Calculated properties

Q: What does B2GP-PLYP-D3(BJ)//ωB97X-D3(BJ) give for the gas-phase dissociative electron attachment e⁻ + ScCp2Br → ScCpBr⁻ + Cp (remark: not checked against measurements; a ground state's spin is unsure)?
A: The thermochemical threshold energy at 0 K is 3.88 eV.

Task: estimate the ωB97M-V//ωB97X-D3(BJ) result for the gas-phase ion-pair formation e⁻ + ScH(OiPr)2 → Sc(OiPr)2⁺ + H⁻ + e⁻ (remark: not checked against measurements).
Answer: thermochemical threshold energy at 0 K 7.88 eV

Q: What does CCSD(T)//ωB97X-D3(BJ) give for dissociative electron ionisation of an isolated SnCl3(NCO) molecule giving neutral SnCl2(NCO), Cl⁺ and 2 outgoing electrons (remark: not checked against measurements)?
A: The thermochemical threshold energy at 0 K is 16.53 eV.

Task: estimate the CCSD(T)//ωB97X-D3(BJ) result for the gas-phase dissociative ionization e⁻ + GeMe3(NCO) → GeMe3⁺ + NCO + 2 e⁻ (remark: not checked against measurements).
Answer: thermochemical threshold energy at 0 K 10.95 eV